Calculated properties

Crystal & Case & Theory & Remark & Result \\
\hline
fcc Ir(110) surface covered by a thin TiN layer quenched from the melt & layer areal density 45 atoms/nm², average of 2 samples, 125 Å² in-plane cell & PBEsol + Boltzmann transport & the same calculation in r2SCAN missed its lab check; a learned potential made the layer; so thin a layer can crystallize, which makes the result depend on the cell & drift-momentum loss fraction 1 − p on electron scattering (specular = 0) 0.678; resistivity size-effect coefficient per surface, Δρ × t, thick-film limit, average over current directions 4.71 μΩ cm nm; Δρ·d per surface, thick-film limit, I ∥ [1$\bar{1}$0] 3.79 μΩ cm nm; Δρ·d per surface, thick-film limit, I ∥ [001] 5.62 μΩ cm nm \\
P21/m AuAl(010) with 8.1 O atoms per nm², deposited at random and annealed & mean of 2 samples, 160 Å² surface cell, cell with β = 92° & PBEsol with spin–orbit coupling + Boltzmann transport & the same calculation in r2SCAN missed its lab check on pure metals; a wider cell would probably scatter more & drift-momentum loss fraction 1 − p on electron scattering (specular = 0) 0.690; resistivity size-effect coefficient per surface, Δρ × t, thick-film limit, average over current directions 14.46 μΩ cm nm; Δρ·d per surface, thick-film limit, I ∥ [100] 18.85 μΩ cm nm; added resistivity times thickness per surface of a thick film (current perpendicular to [100]) 10.08 μΩ cm nm \\
bare, step-free CuAl$_2$-type Ta$_2$Si(101) surface with Ta as the terminating layer & slab cut with (Si) as the second layer, 0.34 Å beneath the top one, primitive surface mesh & LAK + Boltzmann transport & the same calculation in r2SCAN missed its lab check on pure metals & drift-momentum loss fraction 1 − p on electron scattering (specular = 0) 0.832; resistivity size-effect coefficient per surface, Δρ × t, thick-film limit, average over current directions 26.07 μΩ cm nm; Δρ·d per surface, thick-film limit, I ∥ [010] 26.83 μΩ cm nm; Δρ·d per surface, thick-film limit, I ∥ [10$\bar{1}$] 25.33 μΩ cm nm; 1 - p, unrelaxed (0 for a specular surface) 0.837; Δρ·d per surface, thick-film limit, p = 0 31.35 μΩ cm nm \\
CsCl-type ScAl(110) capped with a thin melt-quenched TiN layer & layer areal density 44 atoms/nm², average of 2 samples, 128 Å² in-plane cell & r2SCAN + Boltzmann transport & this method missed its lab check on pure metals; a learned potential made the layer; the bare face reconstructs in this cell; so thin a layer can crystallize, which makes the result depend on the cell & drift-momentum loss fraction 1 − p on electron scattering (specular = 0) 0.489; resistivity size-effect coefficient per surface, Δρ × t, thick-film limit, average over current directions 18.43 μΩ cm nm; Δρ·d per surface, thick-film limit, I ∥ [001] 17.94 μΩ cm nm; Δρ·d per surface, thick-film limit, I ∥ [1$\bar{1}$0] 18.92 μΩ cm nm \\
C54 TiSi2(001) with one adsorbed H atom per cell & 157 Å² surface cell, with a the shortest axis and c the longest & r2SCAN + Boltzmann transport & this method missed its lab check on pure metals; the bare face reconstructs in this cell & drift-momentum loss fraction 1 − p on electron scattering (specular = 0) 0.385; resistivity size-effect coefficient per surface, Δρ × t, thick-film limit, average over current directions 6.32 μΩ cm nm; Δρ·d per surface, thick-film limit, I ∥ [100] 5.38 μΩ cm nm; Δρ·d per surface, thick-film limit, I ∥ [010] 7.28 μΩ cm nm; defect cross-section for diffuse scattering 19.2 Å²; ρt (defective) − ρt (clean), scaled to an areal defect density of 1 nm⁻² 3.15 μΩ cm nm \\
annealed O adlayer on CsCl-type RhAl(110), randomly deposited, areal density 4.0 atoms/nm² & ensemble average over 2 supercells, each 100 Å² in surface area & r2SCAN + Boltzmann transport & this method missed its lab check on pure metals; a wider cell would probably scatter more & drift-momentum loss fraction 1 − p on electron scattering (specular = 0) 0.509; resistivity size-effect coefficient per surface, Δρ × t, thick-film limit, average over current directions 14.42 μΩ cm nm; Δρ·d per surface, thick-film limit, I ∥ [001] 19.35 μΩ cm nm; Δρ·d per surface, thick-film limit, I ∥ [1$\bar{1}$0] 9.47 μΩ cm nm \\
Co/Si-terminated B20 CoSi(100) with a flat, clean surface & termination whose top layer sits 0.87 Å above the next (Co/Si) layer, primitive surface unit cell & PBEsol + Boltzmann transport & the same calculation in r2SCAN missed its lab check on pure metals; leaves out conduction by topological surface states & drift-momentum loss fraction 1 − p on electron scattering (specular = 0) 0.166; resistivity size-effect coefficient per surface, Δρ × t, thick-film limit, average over current directions 29.68 μΩ cm nm; excess resistivity–thickness product per surface in the thick-film limit, along the less resistive of two orthogonal in-plane directions 28.04 μΩ cm nm; size-effect resistivity increment times thickness for each surface of a thick film, current parallel to the more resistive of two mutually perpendicular surface axes 31.33 μΩ cm nm; 1 - p, unrelaxed (0 for a specular surface) 0.160; Δρ·d per surface, thick-film limit, p = 0 178.37 μΩ cm nm \\
C54 TiSi2(001) under a thin melt-quenched Si3N4 layer & layer of 49 atoms per nm², mean of 2 samples, 157 Å² surface cell, with a the shortest axis and c the longest & r2SCAN + Boltzmann transport & this method missed its lab check on pure metals; a learned potential made the layer; the bare face reconstructs in this cell & drift-momentum loss fraction 1 − p on electron scattering (specular = 0) 0.806; resistivity size-effect coefficient per surface, Δρ × t, thick-film limit, average over current directions 13.24 μΩ cm nm; Δρ·d per surface, thick-film limit, I ∥ [100] 14.70 μΩ cm nm; Δρ·d per surface, thick-film limit, I ∥ [010] 11.77 μΩ cm nm \\
Si-terminated fluorite-type CoSi$_2$(111) with one Al adatom per surface cell & termination whose next layer down is (Co) at a depth of 0.77 Å, periodic surface cell of 147 Å² & PBEsol + Boltzmann transport & the same calculation in r2SCAN missed its lab check on pure metals & drift-momentum loss fraction 1 − p on electron scattering (specular = 0) 0.416; Δρ·d per surface, thick-film limit 7.72 μΩ cm nm; defect cross-section for diffuse scattering 11.9 Å²; ρt (defective) − ρt (clean), scaled to an areal defect density of 1 nm⁻² 2.22 μΩ cm nm \\
CsCl-type NiAl(110) roughened by a half-monolayer strip of its own atoms between two straight steps & steps about 12.1 Å apart, 70 Å² surface cell & PBEsol + Boltzmann transport & the same calculation in r2SCAN missed its lab check on pure metals & drift-momentum loss fraction 1 − p on electron scattering (specular = 0) 0.555; resistivity size-effect coefficient per surface, Δρ × t, thick-film limit, average over current directions 7.64 μΩ cm nm; surface-scattering resistivity × thickness per surface of a thick film, for transport along the steps in the [001] direction 5.62 μΩ cm nm; thick-film resistivity increase times thickness per surface for current along [1$\bar{1}$0], perpendicular to the steps 9.65 μΩ cm nm \\
fcc Cu(111) with one surface Cu vacancy per cell & 89 Å² surface supercell & r2SCAN + Boltzmann transport & this method missed its lab check & drift-momentum loss fraction 1 − p on electron scattering (specular = 0) 0.313; Δρ·d per surface, thick-film limit 3.65 μΩ cm nm; defect cross-section for diffuse scattering 10.1 Å²; ρt (defective) − ρt (clean), scaled to an areal defect density of 1 nm⁻² 1.18 μΩ cm nm \\
CsCl-type NiAl(110) under a thin melt-quenched SiO2 layer deposited with about 4 extra O atoms per nm² & layer of 43 atoms per nm², mean of 2 samples, 93 Å² surface cell & PBEsol + Boltzmann transport & the same calculation in r2SCAN missed its lab check on pure metals; a learned potential made the layer & drift-momentum loss fraction 1 − p on electron scattering (specular = 0) 0.777; resistivity size-effect coefficient per surface, Δρ × t, thick-film limit, average over current directions 10.70 μΩ cm nm; Δρ·d per surface, thick-film limit, I ∥ [001] 8.13 μΩ cm nm; Δρ·d per surface, thick-film limit, I ∥ [1$\bar{1}$0] 13.28 μΩ cm nm \\
fcc Al(111) with 8.1 × 10¹⁴ O atoms/cm², randomly deposited and annealed & ensemble average over 2 supercells, each 111 Å² in surface area & r2SCAN + Boltzmann transport & this method missed its lab check & drift-momentum loss fraction 1 − p on electron scattering (specular = 0) 0.913; Δρ·d per surface, thick-film limit 8.64 μΩ cm nm \\
fcc Ir(111) with 7.8 × 10¹⁴ O atoms/cm², randomly deposited and annealed & ensemble average over 2 supercells, each 102 Å² in surface area & PBEsol with spin–orbit coupling + Boltzmann transport & the same calculation in r2SCAN missed its lab check & drift-momentum loss fraction 1 − p on electron scattering (specular = 0) 0.925; Δρ·d per surface, thick-film limit 5.77 μΩ cm nm \\
bare, step-free CsCl-type IrAl(111) surface with Ir as the terminating layer & primitive in-plane cell & PBEsol with spin–orbit coupling + Boltzmann transport & the same calculation in r2SCAN missed its lab check on pure metals & drift-momentum loss fraction 1 − p on electron scattering (specular = 0) 0.576; Δρ·d per surface, thick-film limit 25.15 μΩ cm nm; 1 - p, unrelaxed (0 for a specular surface) 0.578; Δρ·d per surface, thick-film limit, p = 0 43.67 μΩ cm nm \\
Pnma Rh2Si(010) with one adsorbed F atom per cell & 80 Å² surface supercell & LAK + Boltzmann transport & the same calculation in r2SCAN missed its lab check on pure metals; a wider cell would probably scatter more & drift-momentum loss fraction 1 − p on electron scattering (specular = 0) 0.655; resistivity size-effect coefficient per surface, Δρ × t, thick-film limit, average over current directions 15.69 μΩ cm nm; Δρ·d per surface, thick-film limit, I ∥ [100] 21.02 μΩ cm nm; Δρ·d per surface, thick-film limit, I ∥ [001] 10.35 μΩ cm nm; defect cross-section for diffuse scattering 15.7 Å²; ρt (defective) − ρt (clean), scaled to an areal defect density of 1 nm⁻² 3.76 μΩ cm nm \\
D022 Al3Hf(112) with one adsorbed N atom per cell & 116 Å² surface cell & PBEsol with spin–orbit coupling + Boltzmann transport & the same calculation in r2SCAN missed its lab check on pure metals & drift-momentum loss fraction 1 − p on electron scattering (specular = 0) 0.900; resistivity size-effect coefficient per surface, Δρ × t, thick-film limit, average over current directions 24.06 μΩ cm nm; Δρ·d per surface, thick-film limit, I ∥ [11$\bar{1}$] 29.95 μΩ cm nm; Δρ·d per surface, thick-film limit, I ∥ [1$\bar{1}$0] 18.16 μΩ cm nm; defect cross-section for diffuse scattering 21.1 Å²; ρt (defective) − ρt (clean), scaled to an areal defect density of 1 nm⁻² 5.63 μΩ cm nm \\
Al-terminated θ-CuAl2(110) roughened by 0.5 monolayer of its own atoms on random lattice sites & mean of 2 samples, cut with its top layer 1.35 Å above the next (Al) layer, termination variant 1, 163 Å² surface cell & PBEsol + Boltzmann transport & the same calculation in r2SCAN missed its lab check on pure metals & drift-momentum loss fraction 1 − p on electron scattering (specular = 0) 0.901; resistivity size-effect coefficient per surface, Δρ × t, thick-film limit, average over current directions 11.24 μΩ cm nm; Δρ·d per surface, thick-film limit, I ∥ [001] 10.52 μΩ cm nm; Δρ·d per surface, thick-film limit, I ∥ [1$\bar{1}$0] 11.97 μΩ cm nm \\
hcp Ru(0001) roughened by 0.5 monolayer of its own atoms on random lattice sites and then under a thin melt-quenched RuO2 layer & layer areal density 41 atoms/nm², average of 2 samples, 101 Å² in-plane cell & LAK + Boltzmann transport & the same calculation in r2SCAN missed its lab check; a learned potential made the layer & drift-momentum loss fraction 1 − p on electron scattering (specular = 0) 0.786; Δρ·d per surface, thick-film limit 5.63 μΩ cm nm \\
bcc Mo(211) with a single N adatom per supercell & 146 Å² surface supercell & r2SCAN + Boltzmann transport & this method missed its lab check & drift-momentum loss fraction 1 − p on electron scattering (specular = 0) 0.567; resistivity size-effect coefficient per surface, Δρ × t, thick-film limit, average over current directions 6.51 μΩ cm nm; Δρ·d per surface, thick-film limit, I ∥ [1$\bar{1}$$\bar{1}$] 5.65 μΩ cm nm; Δρ·d per surface, thick-film limit, I ∥ [01$\bar{1}$] 7.37 μΩ cm nm; defect cross-section for diffuse scattering 26.9 Å²; ρt (defective) − ρt (clean), scaled to an areal defect density of 1 nm⁻² 3.08 μΩ cm nm \\
hcp Ru(0001) under a thin melt-quenched Ta layer & layer areal density 26 atoms/nm², average of 2 samples, 101 Å² in-plane cell & r2SCAN + Boltzmann transport & this method missed its lab check; a learned potential made the layer; so thin a layer can crystallize, which makes the result depend on the cell & drift-momentum loss fraction 1 − p on electron scattering (specular = 0) 0.623; Δρ·d per surface, thick-film limit 4.45 μΩ cm nm \\
bcc W(100) under a monolayer of hexagonal BN & 161 Å² surface supercell & PBEsol + Boltzmann transport & the same calculation in r2SCAN missed its lab check; the bare face reconstructs in this cell & drift-momentum loss fraction 1 − p on electron scattering (specular = 0) 0.804; Δρ·d per surface, thick-film limit 13.91 μΩ cm nm \\
fcc Cu(110) surface covered by a thin TaN layer quenched from the melt & layer areal density 44 atoms/nm², average of 2 samples, 108 Å² in-plane cell & LAK + Boltzmann transport & the same calculation in r2SCAN missed its lab check; a learned potential made the layer & drift-momentum loss fraction 1 − p on electron scattering (specular = 0) 0.986; resistivity size-effect coefficient per surface, Δρ × t, thick-film limit, average over current directions 13.00 μΩ cm nm; Δρ·d per surface, thick-film limit, I ∥ [1$\bar{1}$0] 12.73 μΩ cm nm; Δρ·d per surface, thick-film limit, I ∥ [001] 13.28 μΩ cm nm \\
Si-terminated fluorite-type NiSi$_2$(111) with one C adatom per surface cell & termination whose next layer down is (Ni) at a depth of 0.78 Å, periodic surface cell of 151 Å² & r2SCAN + Boltzmann transport & this method missed its lab check on pure metals & drift-momentum loss fraction 1 − p on electron scattering (specular = 0) 0.595; Δρ·d per surface, thick-film limit 18.03 μΩ cm nm; defect cross-section for diffuse scattering 15.0 Å²; ρt (defective) − ρt (clean), scaled to an areal defect density of 1 nm⁻² 4.54 μΩ cm nm \\
bcc W(110) with a single Si adatom per supercell & 114 Å² surface supercell & r2SCAN + Boltzmann transport & this method missed its lab check & drift-momentum loss fraction 1 − p on electron scattering (specular = 0) 0.301; resistivity size-effect coefficient per surface, Δρ × t, thick-film limit, average over current directions 4.38 μΩ cm nm; Δρ·d per surface, thick-film limit, I ∥ [001] 5.79 μΩ cm nm; Δρ·d per surface, thick-film limit, I ∥ [1$\bar{1}$0] 2.97 μΩ cm nm; defect cross-section for diffuse scattering 29.6 Å²; ρt (defective) − ρt (clean), scaled to an areal defect density of 1 nm⁻² 4.30 μΩ cm nm \\
bcc Mo(100) under a thin melt-quenched Ta layer & layer areal density 30 atoms/nm², average of 2 samples, 159 Å² in-plane cell & LAK + Boltzmann transport & the same calculation in r2SCAN missed its lab check; a learned potential made the layer; the bare face reconstructs in this cell; so thin a layer can crystallize, which makes the result depend on the cell & drift-momentum loss fraction 1 − p on electron scattering (specular = 0) 0.727; Δρ·d per surface, thick-film limit 9.77 μΩ cm nm \\
OsAl(110) surface (CsCl prototype) with one oxygen adatom per simulation cell & 102 Å² surface supercell & PBEsol with spin–orbit coupling + Boltzmann transport & the same calculation in r2SCAN missed its lab check on pure metals; the bare face reconstructs in this cell & drift-momentum loss fraction 1 − p on electron scattering (specular = 0) 0.639; resistivity size-effect coefficient per surface, Δρ × t, thick-film limit, average over current directions 7.43 μΩ cm nm; Δρ·d per surface, thick-film limit, I ∥ [001] 4.99 μΩ cm nm; Δρ·d per surface, thick-film limit, I ∥ [1$\bar{1}$0] 9.85 μΩ cm nm; defect cross-section for diffuse scattering 16.8 Å²; ρt (defective) − ρt (clean), scaled to an areal defect density of 1 nm⁻² 1.95 μΩ cm nm \\
MnP-type PtSi(010) with one adsorbed O atom per cell & 134 Å² surface cell & PBEsol + Boltzmann transport & the same calculation in r2SCAN missed its lab check on pure metals & drift-momentum loss fraction 1 − p on electron scattering (specular = 0) 0.686; resistivity size-effect coefficient per surface, Δρ × t, thick-film limit, average over current directions 20.52 μΩ cm nm; Δρ·d per surface, thick-film limit, I ∥ [100] 20.85 μΩ cm nm; Δρ·d per surface, thick-film limit, I ∥ [001] 20.22 μΩ cm nm; defect cross-section for diffuse scattering 52.5 Å²; ρt (defective) − ρt (clean), scaled to an areal defect density of 1 nm⁻² 15.71 μΩ cm nm \\
D513 Ni2Al3(11-20) with one adsorbed Cl atom per cell & 135 Å² surface supercell & LAK + Boltzmann transport & the same calculation in r2SCAN missed its lab check on pure metals & drift-momentum loss fraction 1 − p on electron scattering (specular = 0) 0.319; resistivity size-effect coefficient per surface, Δρ × t, thick-film limit, average over current directions 10.07 μΩ cm nm; Δρ·d per surface, thick-film limit, I ∥ [0001] 10.60 μΩ cm nm; Δρ·d per surface, thick-film limit, I ∥ [1$\bar{1}$00] 9.55 μΩ cm nm; defect cross-section for diffuse scattering 33.7 Å²; ρt (defective) − ρt (clean), scaled to an areal defect density of 1 nm⁻² 10.65 μΩ cm nm \\
Pnma Rh2Si(010) under a thin melt-quenched TiN layer & layer of 45 atoms per nm², mean of 2 samples, 80 Å² surface cell & PBEsol + Boltzmann transport & the same calculation in r2SCAN missed its lab check on pure metals; a learned potential made the layer; so thin a layer can crystallize, which makes the result depend on the cell; a wider cell would probably scatter more & drift-momentum loss fraction 1 − p on electron scattering (specular = 0) 0.658; resistivity size-effect coefficient per surface, Δρ × t, thick-film limit, average over current directions 14.95 μΩ cm nm; Δρ·d per surface, thick-film limit, I ∥ [100] 19.94 μΩ cm nm; Δρ·d per surface, thick-film limit, I ∥ [001] 9.97 μΩ cm nm \\
MnP-type NiSi(010) roughened by a compact island of about half a monolayer of its own atoms & 114 Å² surface supercell & PBEsol + Boltzmann transport & the same calculation in r2SCAN missed its lab check on pure metals & drift-momentum loss fraction 1 − p on electron scattering (specular = 0) 0.833; resistivity size-effect coefficient per surface, Δρ × t, thick-film limit, average over current directions 18.10 μΩ cm nm; Δρ·d per surface, thick-film limit, I ∥ [100] 13.49 μΩ cm nm; Δρ·d per surface, thick-film limit, I ∥ [001] 22.71 μΩ cm nm \\
Al/Zr-terminated D023 Al3Zr(110) with a flat, clean surface & primitive in-plane cell & PBEsol + Boltzmann transport & the same calculation in r2SCAN missed its lab check on pure metals & drift-momentum loss fraction 1 − p on electron scattering (specular = 0) 0.371; resistivity size-effect coefficient per surface, Δρ × t, thick-film limit, average over current directions 18.79 μΩ cm nm; Δρ·d per surface, thick-film limit, I ∥ [1$\bar{1}$0] 14.42 μΩ cm nm; Δρ·d per surface, thick-film limit, I ∥ [001] 23.27 μΩ cm nm; 1 - p, unrelaxed (0 for a specular surface) 0.321; Δρ·d per surface, thick-film limit, p = 0 50.63 μΩ cm nm \\